Computed values

According to HSE06 (partly with r²SCAN force constants) + T-matrix and Boltzmann transport, the point defect Cd_C in 3C-silicon carbide (F-43m) ([defect] = 1×10²⁰ cm⁻³, q = +4, ignoring scattering from mobile carriers) (remark: the same calculation in r2SCAN missed its lab check on dopants that give free carriers; the defect's scattering is probably a little low; from a small supercell, whose images affect the defect strongly; rough, as an atom is too loosely held to be harmonic) has a lattice thermal conductivity κL at 300 K for a boundary mean free path of 20 nm of 28.4 W/mK, a lattice thermal conductivity κL at 300 K for a boundary mean free path of 100 nm of 61.9 W/mK and a lattice thermal conductivity κL at 300 K for a boundary mean free path of 1000 nm of 113 W/mK.